DFT results

BaAu₃Bi intermetallic [C2/m] / r2SCAN+rVV10 / calculated band gap including spin-orbit coupling 0.00 eV
Sc3ZrBi2 [P-4m2] / r2SCAN / calculated band gap including spin-orbit coupling 0.00 eV
TiTaNb2 [P4/mmm] / r2SCAN / calculated band gap including spin-orbit coupling 0.00 eV
Hf₃FeGa₃ intermetallic [C2/m] / r2SCAN / calculated band gap including spin-orbit coupling 0.00 eV
Y₃Li₄SbS₈ [R3̄m] / HSE06 / calculated band gap including spin-orbit coupling 2.29 eV
Y4PtAg3 [P4/mmm] / r2SCAN / calculated band gap including spin-orbit coupling 0.00 eV
Au₈Zn₃Al₂ intermetallic [Cmmm] / r2SCAN / calculated band gap including spin-orbit coupling 0.00 eV
Rb4CdPu3S8 [R-3m] / r2SCAN+rVV10 / calculated band gap including spin-orbit coupling 0.00 eV